| Crystal | Case | Functional | Remark | Isotropic ⁶⁹Ga hyperfine coupling a [MHz] | Axial ⁶⁹Ga hyperfine coupling b (A∥ = a + 2b) [MHz] |
|---|---|---|---|---|---|
| GaN | Mn_{Ga}-Li_{Ga} complex, charge 0, spin 1, about Cs symmetry, nucleus: Ga with 4 N at 1.92 to 2.03 Å, 3.19 Å from the atom with the most spin, mean of 2 alike | HSE | the isotropic part lacks core polarization | 26.4 | 1.88 |